Simulation summary

* tetrataenite (NiFe), under +2.4% shear between [001] and [100]: EAM (force field) elastic strain energy 2.077 meV/atom, shear stress component 2.442 GPa
* rock-salt SrO [Fm-3m], -0.8% biaxial strain in the (001) plane: DFT (LDA) elastic strain energy 1.739 meV/atom, average in-plane stress (σxx + σyy)/2 (tensile > 0) -2.001 GPa
* BaSnF6 [R-3m], +1% uniaxial strain along [11-20]: r2SCAN+SOC elastic strain energy 0.340 meV/atom, axial stress under uniaxial loading (tensile positive) 0.727 GPa
* beta-Si3N4 [P63/m], +2.25% shear strain between [0001] and [11-20]: vdW-DF3-opt2 elastic strain energy 1.619 meV/atom, shear stress component 2.178 GPa
* monoclinic Sc₄Se₃STe₂ [C2], (010)-plane biaxial strain: -2%: PET-MAD-S 1.6+D3(BJ) (machine-learned potential) elastic strain energy 8.692 meV/atom, average in-plane stress (σxx + σyy)/2 (tensile > 0) -2.854 GPa
* hexagonal-diamond Ge, (112̄0)-plane biaxial strain: -1.2%: optB88-vdW elastic strain energy 3.037 meV/atom, average in-plane stress (σxx + σyy)/2 (tensile > 0) -1.688 GPa
* rhombohedral CdGaAsS [R3m], (0001)-plane biaxial strain: -1%: PET-OMAD-S+D3(BJ) (machine-learned potential) elastic strain energy 1.777 meV/atom, average in-plane stress (σxx + σyy)/2 (tensile > 0) -1.263 GPa
* rhombohedral ZnGaAsS [R3m], +2.25% equibiaxial strain in (0001), other strain components zero: MACE-MPA-0 (machine-learned potential) elastic strain energy 10.81 meV/atom, average in-plane stress (σxx + σyy)/2 (tensile > 0) 3.292 GPa
* orthorhombic Y₂ScInN₄ [Cmmm], -1% uniaxial deformation along [010]: DFT-r2SCAN elastic strain energy 1.080 meV/atom, axial stress under uniaxial loading (tensile positive) -2.477 GPa
* hexagonal ZrS₂ [P6₃mc], +2% uniaxial deformation along [112̄0]: r2SCAN+D3(BJ) elastic strain energy 3.680 meV/atom, axial stress under uniaxial loading (tensile positive) 2.529 GPa
* tetragonal Ti₃Cu₄ [I4/mmm], -1% uniaxial deformation along [001]: MACE-MPA-0 (machine-learned potential) elastic strain energy 0.618 meV/atom, axial stress under uniaxial loading (tensile positive) -1.450 GPa
* monoclinic In₄NSbPAs [Cm], +1.5% strain along the [010] axis, no transverse cell relaxation: DFT-r2SCAN elastic strain energy 1.961 meV/atom, axial stress under uniaxial loading (tensile positive) 1.630 GPa
* tetragonal ordered W₀.₅Mo₀.₅Pt₂ [P4/mmm], +1.6% uniaxial deformation along [001]: DFT-HSE06 (remark: doubtful) elastic strain energy 2.909 meV/atom
* trigonal GeSi₅C₅Sn [P3m1], +1.6% equibiaxial strain in (0001), other strain components zero: DFT-r2SCAN (remark: doubtful) elastic strain energy 8.348 meV/atom
* tetragonal Cu₂PS₄ [I4̄2m], +2.4% equibiaxial strain in (001), other strain components zero: SevenNet-l3i5 (machine-learned potential) elastic strain energy 5.582 meV/atom, average in-plane stress (σxx + σyy)/2 (tensile > 0) 1.844 GPa
* trigonal MgCdZnO₃ [P3̄m1], -2% uniaxial deformation along [0001]: MACE-MPA-0 (machine-learned potential) elastic strain energy 2.870 meV/atom, axial stress under uniaxial loading (tensile positive) -4.091 GPa
* Mg3ZnO4 [Cmmm], +1.2% biaxial strain in the (001) plane: MS1 elastic strain energy 3.153 meV/atom, average in-plane stress (σxx + σyy)/2 (tensile > 0) 4.250 GPa
* Sc2PbSnO6 [R3], +3% biaxial strain in the (0001) plane: DFT-r2SCAN elastic strain energy 22.01 meV/atom, average in-plane stress (σxx + σyy)/2 (tensile > 0) 8.843 GPa
* tetragonal Ru₂Al₃ [I4/mmm], under +2.25% shear between [100] and [001]: PET-MAD-S 1.6 (machine-learned potential) elastic strain energy 2.628 meV/atom, shear stress component 2.744 GPa
* half-Heusler TiPtGe [F-43m], -3% biaxial strain in the (110) plane: DFT-PBEsol elastic strain energy 30.06 meV/atom, average in-plane stress (σxx + σyy)/2 (tensile > 0) -9.794 GPa
* MgZn4Se2Te3 [R3m], -2% uniaxial strain along [1-100]: DFT-PBEsol elastic strain energy 2.045 meV/atom, axial stress under uniaxial loading (tensile positive) -1.211 GPa
* trigonal CsKNaSb [P3̄m1], -1.5% uniaxial deformation along [112̄0]: DFT-r2SCAN elastic strain energy 0.739 meV/atom, axial stress under uniaxial loading (tensile positive) -0.382 GPa
* Rb2Ca2SbBi [P4mm], -3% uniaxial strain along [100]: SevenNet-0 (machine-learned potential) elastic strain energy 1.983 meV/atom, axial stress under uniaxial loading (tensile positive) -0.471 GPa
* ceria (CeO₂) [Fm3̄m], under +4.5% shear between [001] and [110]: optB88-vdW elastic strain energy 1.612 meV/atom, shear stress component 1.000 GPa
* monoclinic LaLuY₂O₆ [Pm], +1% uniaxial deformation along [100]: DFT-PBEsol elastic strain energy 0.518 meV/atom, axial stress under uniaxial loading (tensile positive) 1.210 GPa
* trigonal ordered MoS₀.₂₅Te₁.₇₅ [P3m1], -2% uniaxial deformation along [0001]: r2SCAN+rVV10 elastic strain energy 1.505 meV/atom, axial stress under uniaxial loading (tensile positive) -1.036 GPa
* rhombohedral NaGeCl₃ [R3c], +2.25% equibiaxial strain in (0001), other strain components zero: DFT-PBEsol elastic strain energy 1.790 meV/atom, average in-plane stress (σxx + σyy)/2 (tensile > 0) 0.439 GPa
* fluorite CaF₂, +2% strain along the [110] axis, no transverse cell relaxation: r2SCAN+D4 elastic strain energy 2.361 meV/atom, axial stress under uniaxial loading (tensile positive) 2.781 GPa
* Ru, -1.5% uniaxial deformation along [0001]: N12 (remark: doubtful) elastic strain energy 5.251 meV/atom
* Sc2InN3 [Immm], +0.8% biaxial strain in the (010) plane: DFT-r2SCAN elastic strain energy 1.567 meV/atom, average in-plane stress (σxx + σyy)/2 (tensile > 0) 2.883 GPa
* Ag2WS4 [I-42m], +1% uniaxial strain along [100]: rVV10 elastic strain energy 0.460 meV/atom, axial stress under uniaxial loading (tensile positive) 0.592 GPa
* tetragonal HfZrSi₂O₈ [I4̄], (001)-plane biaxial strain: +2.4%: DFT-r2SCAN elastic strain energy 17.18 meV/atom, average in-plane stress (σxx + σyy)/2 (tensile > 0) 11.32 GPa